DFT results

[PBEsol] rhombohedral LiSr₃IrO₆ (space group R-3c), La incorporated on the Sr sublattice, 1/12 substitution: substitution energy E_sub = -2.0 eV
[PET-OMat-S (machine-learned potential)] monoclinic In₇GaAsSb₇ (space group Cm), P incorporated on the Sb sublattice (site 1 of 7), 1/21 substitution: substitution energy E_sub = -0.1 eV
[PBEsol] orthorhombic ZrRhPdAu (space group Pmmm), Zn incorporated on the Pd sublattice, 1/8 substitution: substitution energy E_sub = 1.8 eV
[LDA] monoclinic mercury(II) cyanamide (HgCN₂) (space group P2₁/c), Bi incorporated on the Hg sublattice, 1/8 substitution (remark: doubtful: it includes the strain energy of another functional's geometry): substitution energy E_sub = 0.4 eV
[PET-MAD-S 1.6+D3(BJ) (machine-learned potential)] HfZr3Se6Te2 (space group Cm), Br substituting for Se (site 4 of 6), 1 in 24: substitution energy E_sub = -0.4 eV
[PET-MAD-S 1.6 (machine-learned potential)] V2HfTa2C5 (space group R3m), Si substituting for C (next to 3 Hf and 3 Ta), 1 in 20: substitution energy E_sub = 3.9 eV
[LDA] hexagonal Mg₄IrPtSn₂ (space group P-6m2), Ni incorporated on the Ir sublattice, 1/4 substitution (remark: doubtful: it includes the strain energy of another functional's geometry): substitution energy E_sub = 0.8 eV
[rev-vdW-DF2] tetragonal Pd₂AgSe₄ (space group I4₁/amd), Cu incorporated on the Ag sublattice, 1/4 substitution (remark: doubtful: it includes the strain energy of another functional's geometry): substitution energy E_sub = -0.2 eV